Simulation summary

* amorphous gallium zinc oxide with an atomic Ga:Zn ratio of 5:1, Ga atom (neighbours O at 1.90, 1.91, 1.91, 1.97 and 2.01 Å; nearest metal Ga at 2.84 Å; 5.17 Å from the defect) at an O vacancy (charge +1; the missing O was bonded to 3 Ga; nearest metals Ga at 1.9 Å, Ga at 2.1 Å, Ga at 2.4 Å, Ga at 2.4 Å and Ga at 3.2 Å): r2SCAN meta-GGA (remark: not checked against measurements; a learned potential made the glass; this method's Ga and In couplings were 30 to 70% too small in two measured radicals; the isotropic part lacks core polarization; this form is never the stable one in HSE06) isotropic average Tr(A)/3 of the ⁶⁹Ga hyperfine tensor 38.4 MHz, ⁶⁹Ga principal hyperfine coupling (smallest in magnitude) 35.7 MHz, ⁶⁹Ga HFC tensor principal value of intermediate magnitude 36.3 MHz, ⁶⁹Ga hyperfine principal value (largest in magnitude) 43.2 MHz
* Al(Me-amd)Cl2* → AlCl2* + Me-amd* on Al/Ir-terminated IrAl(110), Me-amd: N,N'-dimethylacetamidinate: harmonic transition-state theory on RPBE//rev-vdW-DF2 (remark: a lower minimum than the products' lies just after the saddle) base-10 logarithm of the per-site reverse rate constant in s⁻¹ at 300 °C and unit coverages 10.8
* CH2OH* dissociation to CH2* and OH* on the silicon-terminated (021) surface of C49-phase TiSi2 (a < c < b setting): rev-vdW-DF2 (remark: not checked against measurements) reaction energy relative to isolated adsorbed species, without coadsorbate interactions -1.22 eV
* CCHCH(O)CHCHC adsorbed on Ru(10-15): rev-vdW-DF2 d_min(C–Ru), adsorbate C to surface Ru 1.99 Å, d_min(O–Ru), adsorbate O to surface Ru 2.09 Å, longest C-C bond length in the adsorbate 1.53 Å, C–O bond length in the adsorbate 1.45 Å
* 4H-CSi, nearest-neighbor P_Si–v_C pair, 4H polytype, charge +2, spin 1/2, on the quasi-cubic site of C and the quasi-cubic site of Si, about C3v symmetry, nucleus: P with 3 C at 1.81 Å, part of the defect and with the most spin: HSE06 hybrid DFT (remark: the isotropic part lacks core polarization) ³¹P A-tensor principal component of least magnitude 891 MHz, ³¹P A-tensor principal component of second-largest magnitude 891 MHz, largest-magnitude principal value of the ³¹P hyperfine tensor 1336 MHz
* WOCl⁻ + O dissociation channel of isolated WO2Cl⁻: ωB97M-V//ωB97X-D3(BJ) (remark: not checked against measurements; a ground state's spin is unsure) ΔE_diss(0 K) 7.64 eV
* gas-phase dissociative ionization e⁻ + Si(NMe2)(OMe)3 → Si(OMe)3⁺ + NMe2 + 2 e⁻: PBE0-D3(BJ)//ωB97X-D3(BJ) (remark: not checked against measurements) thermochemical onset at 0 K 10.32 eV
* AlN(0001) with a mixed 3:1 NH2:NH3 termination, one group on every top Al atom, reaction N-H* + HfCpCl3 → N-Hf(C5H5)Cl2* + HCl (HfCpCl3 = trichloro(cyclopentadienyl)hafnium), surface cell area 1.00 nm², p = 10 Pa: transition-state theory on HSE06-D3(BJ)//r2SCAN+rVV10 (remark: r2SCAN+rVV10 missed its lab check on sticking probabilities; the polar slab has an unscreened field) Arrhenius parameter E_a for the rate constant from the adsorbed state at 250 °C 0.94 eV, log10 of the first-order rate constant for reaction of the adsorbed species, in s⁻¹, at 250 °C 1.5, log10 of the fraction of impinging molecules that react at 250 °C -9.9